compound, symmetry, case, functional, remark, result
AlNb2B6, P6/mmm, -, r2SCAN meta-GGA, -, "near-Fermi-level density of states (DOS, window half-width ≈ 0.2 eV) 0.236 states/eV per atom"
HfTi2AlB, P4/mmm, -, HSE06 hybrid DFT, -, "near-Fermi-level density of states (DOS, window half-width ≈ 0.2 eV) 0.421 states/eV per atom"
TiMoNiAl, F-43m, -, SOGGA11, -, "near-Fermi-level density of states (DOS, window half-width ≈ 0.2 eV) 1.261 states/eV per atom; mean Fermi velocity ⟨vF⟩ 2.147 10⁵ m/s"
TiPtAuAg, I-4m2, -, r2SCAN meta-GGA, "doubtful: the average over energy may be far from the value at the Fermi level itself, and can even change the other way", "near-Fermi-level density of states (DOS, window half-width ≈ 0.2 eV) 0.745 states/eV per atom; mean Fermi velocity ⟨vF⟩ 1.868 10⁵ m/s"
C15 TiCo2, Fd-3m, under +3.6% shear between [001] and [110], HSE06 hybrid DFT, -, "near-Fermi-level density of states (DOS, window half-width ≈ 0.2 eV) 0.921 states/eV per atom; E(ε) − E(0) 2.407 meV atom⁻¹; σ_shear 3.107 GPa"
MgLaAg2Al, I-4m2, same cell size and shape as MgLaCu2Al, r2SCAN meta-GGA, -, "near-Fermi-level density of states (DOS, window half-width ≈ 0.2 eV) 0.770 states/eV per atom"
L21 ScNi2Sn, -, -, HSE06 hybrid DFT, -, "near-Fermi-level density of states (DOS, window half-width ≈ 0.2 eV) 0.409 states/eV per atom; mean Fermi velocity ⟨vF⟩ 5.518 10⁵ m/s"
BaCaAu2Zn2, P-3m1, -, optB88-vdW, -, "near-Fermi-level density of states (DOS, window half-width ≈ 0.2 eV) 0.590 states/eV per atom"